Calculated properties

Compound & System & Method & Remark & log10 equilibrium constant (25 °C) \\
\hline
aqueous equilibrium [ReO3(OH)(H2O)] + Cl⁻ + H⁺ ⇌ [ReO3Cl(H2O)2] & - & ωB97M-V/SMD//B3LYP-D4 with 12 explicit outer waters plus a DLPNO-CCSD(T) correction found without them & not checked against measurements, and ωB97M-V/SMD's mean absolute error on binding constants is 1.8 log units; a species may have a lower form & -0.1 \\
the aqueous equilibrium [WO(OH)3(H2O)2] + Cl⁻ + H⁺ ⇌ [WOCl(OH)2(H2O)2] + H2O & - & LC-ωPBE-D3(BJ)/SMD//B3LYP-D4 with no outer waters and a literature proton hydration energy & not checked against measurements, and ωB97M-V/SMD's mean absolute error on binding constants is 8.1 log units & 11.3 \\
[MoO$_2$(O$_2$)$_2$]²⁻(aq) + H$_2$O$_2$(aq) ⇌ [MoO(O$_2$)$_3$]²⁻(aq) + H$_2$O & ligand, in any protonation state: peroxide & PBE0-D3(BJ)/SMD//B3LYP-D4 with no outer waters & not checked against measurements, and ωB97M-V/SMD's mean absolute error on binding constants is 8.1 log units & 1.2 \\
formation of [CrF$_5$(OH)] and H$_2$O from [CrOF$_4$(H$_2$O)] and HF in aqueous solution & - & PBE0-D3(BJ)/SMD//B3LYP-D4 with no outer waters & not checked against measurements, and ωB97M-V/SMD's mean absolute error on binding constants is 8.1 log units & -35.8 \\
aqueous conversion of [Hf(OH)$_4$(H$_2$O)$_2$] and C$_2$H$_6$O$_2$ into [Hf(C$_2$H$_5$O$_2$)(OH)$_3$(H$_2$O)] with elimination of 2 H$_2$O & ligand, in any protonation state: ethylene glycol & LC-ωPBE-D3(BJ)/SMD//B3LYP-D4 with no outer waters & not checked against measurements, and ωB97M-V/SMD's mean absolute error on binding constants is 8.1 log units & 1.7 \\
1:1 complex formation in water (Ge(OH)$_4$ + H$_3$PO$_4$ ⇄ Ge(H$_2$PO$_4$)(OH)$_3$(H$_2$O)) & ligand, in any protonation state: phosphate & PBE0-D3(BJ)/SMD//B3LYP-D4 with 12 explicit outer waters & not checked against measurements, and ωB97M-V/SMD's mean absolute error on binding constants is 1.8 log units & -3.2 \\
the aqueous equilibrium [Zr(OH)4(H2O)2] + H4SiO4 ⇌ [Zr(H3SiO4)(OH)3(H2O)2] + H2O & ligand, in any protonation state: silicate & r2SCAN-D4/SMD//B3LYP-D4 with no outer waters & not checked against measurements, and ωB97M-V/SMD's mean absolute error on binding constants is 8.1 log units & 4.4 \\
exchange reaction C$_3$H$_4$O$_4$ + [TeO(OH)$_5$]⁻ ⇌ H$_2$O + [Te(C$_3$H$_2$O$_4$)(OH)$_5$]⁻ in aq. solution & ligand, in any protonation state: malonate & PBE0-D3(BJ)/SMD//B3LYP-D4 with no outer waters & not checked against measurements, and ωB97M-V/SMD's mean absolute error on binding constants is 8.1 log units & 3.0 \\